With r²SCAN+U, we obtain for monoclinic Ag1 O6 Pu1 Sr2 (C2/m) a number of electrons in occupied 2p states per O atom of 4.8 and a band center ε_2p − E_VBM of occupied O states of -3.06 eV.

With r²SCAN+rVV10, we obtain for orthorhombic Ba2 Bi1 Sb2 (Immm) a number of electrons in occupied 5s states per Sb atom of 1.8, a band center ε_5s − E_F of occupied Sb states of -8.85 eV, a number of electrons in occupied 5p states per Sb atom of 4.1 and a band center ε_5p − E_F of occupied Sb states of -2.13 eV.

Calculations on tetragonal Au4 Ga1 Ge3 La2 (P-4m2) with DFT-r2SCAN yield a number of electrons in occupied 4s states per Ga atom of 1.3, a band center ε_4s − E_F of occupied Ga states of -6.43 eV, a number of electrons in occupied 4p states per Ga atom of 2.2, a band center ε_4p − E_F of occupied Ga states of -3.44 eV, a number of electrons in occupied 4s states per Ge atom of 1.5 and a band center ε_4s − E_F of occupied Ge states of -8.87 eV.

Calculations on tetragonal O4 Pa1 W1 (I-4m2) with r²SCAN+U yield a number of electrons in occupied 6d states per Pa atom of 1.5, a band center ε_6d − E_VBM of occupied Pa states of -5.52 eV, a number of electrons in occupied 5f states per Pa atom of 1.5, a band center ε_5f − E_VBM of occupied Pa states of -3.70 eV, a number of electrons in occupied 5d states per W atom of 3.9 and a band center ε_5d − E_VBM of occupied W states of -2.90 eV.

Calculations on hexagonal Cu1 Ga3 Si2 Y3 (P-62m) with DFT-r2SCAN yield a number of electrons in occupied 4p states per Ga atom of 2.2, a band center ε_4p − E_F of occupied Ga states of -3.50 eV, a number of electrons in occupied 3p states per Si atom of 2.9 and a band center ε_3p − E_F of occupied Si states of -2.96 eV.

With DFT-r2SCAN, we obtain for ScNbPd2Sn2 (Pmn21) a number of electrons in occupied 5s states per Sn atom of 1.4, a band center ε_5s − E_VBM of occupied Sn states of -7.67 eV, a number of electrons in occupied 5p states per Sn atom of 3.0 and a band center ε_5p − E_VBM of occupied Sn states of -2.59 eV.

Calculations on orthorhombic thallous selenate (P212121) with DFT-r2SCAN yield a number of electrons in occupied 6s states per Tl atom of 1.9, a band center ε_6s − E_VBM of occupied Tl states of -2.29 eV, a number of electrons in occupied 6p states per Tl atom of 0.5, a band center ε_6p − E_VBM of occupied Tl states of -2.89 eV, a number of electrons in occupied 4p states per Se atom of 1.4 and a band center ε_4p − E_VBM of occupied Se states of -5.42 eV.

With DFT-r2SCAN, we obtain for tetragonal Al1 Pt4 Sn3 Y2 (P-4m2) a number of electrons in occupied 4d states per Y atom of 2.0, a band center ε_4d − E_F of occupied Y states of -2.40 eV, a number of electrons in occupied 5d states per Pt atom of 9.1, a band center ε_5d − E_F of occupied Pt states of -3.74 eV, a number of electrons in occupied 3p states per Al atom of 2.2 and a band center ε_3p − E_F of occupied Al states of -3.59 eV.

Calculations on monoclinic Gd1 O8 Se2 V1 (P21/m) with DFT-r2SCAN yield a number of electrons in occupied 5d states per Gd atom of 1.1, a band center ε_5d − E_VBM of occupied Gd states of -3.47 eV, a number of electrons in occupied 4f states per Gd atom of 7.1, a band center ε_4f − E_VBM of occupied Gd states of -2.77 eV, a number of electrons in occupied 3d states per V atom of 2.9 and a band center ε_3d − E_VBM of occupied V states of -3.49 eV.

Calculations on Sr3LaMn4O10 (Pm) with r²SCAN+U yield a number of electrons in occupied 5d states per La atom of 1.2, a band center ε_5d − E_F of occupied La states of -4.69 eV, a number of electrons in occupied 4f states per La atom of 0.2, a band center ε_4f − E_F of occupied La states of -3.63 eV, a number of electrons in occupied 3d states per Mn atom of 5.0 and a band center ε_3d − E_F of occupied Mn states of -4.61 eV.

Calculations on Fe3Ni3Pd2 (Pmmm) with DFT-r2SCAN yield a number of electrons in occupied 3d states per Fe atom of 6.6, a band center ε_3d − E_F of occupied Fe states of -3.36 eV, a number of electrons in occupied 3d states per Ni atom of 8.8, a band center ε_3d − E_F of occupied Ni states of -2.21 eV, a number of electrons in occupied 4d states per Pd atom of 9.3 and a band center ε_4d − E_F of occupied Pd states of -3.91 eV.

With DFT-r2SCAN, we obtain for orthorhombic Au1 Ca1 Sr2 (Pnma) a number of electrons in occupied 5d states per Au atom of 9.9 and a band center ε_5d − E_F of occupied Au states of -4.79 eV.

With DFT-r2SCAN, we obtain for Y2IrPt3Si4 (P-4m2) a number of electrons in occupied 4d states per Y atom of 2.2, a band center ε_4d − E_F of occupied Y states of -3.05 eV, a number of electrons in occupied 5d states per Ir atom of 8.1, a band center ε_5d − E_F of occupied Ir states of -3.70 eV, a number of electrons in occupied 5d states per Pt atom of 8.9 and a band center ε_5d − E_F of occupied Pt states of -4.93 eV.

With r²SCAN+rVV10, we obtain for La2PdAs (Cmcm) a number of electrons in occupied 4s states per As atom of 1.5, a band center ε_4s − E_F of occupied As states of -10.25 eV, a number of electrons in occupied 4p states per As atom of 3.7 and a band center ε_4p − E_F of occupied As states of -2.33 eV.

With DFT-r2SCAN, we obtain for monoclinic ordered La3Mg0.5Zn1.5 (P21/m) a number of electrons in occupied 5d states per La atom of 2.6, a band center ε_5d − E_F of occupied La states of -1.22 eV, a number of electrons in occupied 4f states per La atom of 0.1, a band center ε_4f − E_F of occupied La states of -0.74 eV, a number of electrons in occupied 3d states per Zn atom of 9.9 and a band center ε_3d − E_F of occupied Zn states of -7.04 eV.

With DFT-r2SCAN, we obtain for tetragonal Ga4 Mg1 (I4/mmm) a number of electrons in occupied 4s states per Ga atom of 1.1, a band center ε_4s − E_F of occupied Ga states of -6.67 eV, a number of electrons in occupied 4p states per Ga atom of 2.3 and a band center ε_4p − E_F of occupied Ga states of -4.07 eV.

With DFT-r2SCAN, we obtain for K2ThSi3O9 (P63/m) a number of electrons in occupied 3p states per Si atom of 0.9, a band center ε_3p − E_VBM of occupied Si states of -3.94 eV, a number of electrons in occupied 2p states per O atom of 5.1 and a band center ε_2p − E_VBM of occupied O states of -2.16 eV.

Calculations on rhombohedral Mg1 Ni17 Y1 (R3m) with DFT-r2SCAN yield a number of electrons in occupied 4d states per Y atom of 2.3, a band center ε_4d − E_F of occupied Y states of -2.97 eV, a number of electrons in occupied 3d states per Ni atom of 8.8 and a band center ε_3d − E_F of occupied Ni states of -2.19 eV.

Calculations on trigonal Cu2 Ga1 Sc3 (P-3m1) with DFT-r2SCAN yield a number of electrons in occupied 3d states per Sc atom of 1.9, a band center ε_3d − E_F of occupied Sc states of -1.92 eV, a number of electrons in occupied 3d states per Cu atom of 9.7, a band center ε_3d − E_F of occupied Cu states of -3.29 eV, a number of electrons in occupied 4s states per Ga atom of 1.3 and a band center ε_4s − E_F of occupied Ga states of -6.66 eV.

With r²SCAN+rVV10, we obtain for monoclinic C14H13N3O3S (P21) a number of electrons in occupied 2p states per C atom of 2.8, a band center ε_2p − E_VBM of occupied C states of -4.54 eV, a number of electrons in occupied 1s states per H atom of 0.6, a band center ε_1s − E_VBM of occupied H states of -5.98 eV, a number of electrons in occupied 2p states per O atom of 4.8 and a band center ε_2p − E_VBM of occupied O states of -2.87 eV.

With r²SCAN+U, we obtain for monoclinic Li5 O6 Pu1 (C2/m) a number of electrons in occupied 6d states per Pu atom of 1.8, a band center ε_6d − E_VBM of occupied Pu states of -3.58 eV, a number of electrons in occupied 5f states per Pu atom of 4.7, a band center ε_5f − E_VBM of occupied Pu states of -1.91 eV, a number of electrons in occupied 2p states per O atom of 4.8 and a band center ε_2p − E_VBM of occupied O states of -2.09 eV.

Calculations on cubic Hg1 Tm1 (Pm-3m) with DFT-r2SCAN yield a number of electrons in occupied 5d states per Tm atom of 2.4, a band center ε_5d − E_F of occupied Tm states of -2.37 eV, a number of electrons in occupied 5d states per Hg atom of 9.8 and a band center ε_5d − E_F of occupied Hg states of -7.94 eV.

Calculations on trigonal Ag1 P2 S6 Y1 (P-31c) with r²SCAN+rVV10 yield a number of electrons in occupied 4d states per Ag atom of 9.9, a band center ε_4d − E_VBM of occupied Ag states of -2.76 eV, a number of electrons in occupied 4d states per Y atom of 1.7, a number of electrons in occupied 3p states per P atom of 2.9, a number of electrons in occupied 3p states per S atom of 4.6 and a band center ε_3p − E_VBM of occupied S states of -2.64 eV.

Calculations on orthorhombic Au3 Ca2 (Immm) with DFT-r2SCAN yield a number of electrons in occupied 5d states per Au atom of 9.8 and a band center ε_5d − E_F of occupied Au states of -4.66 eV.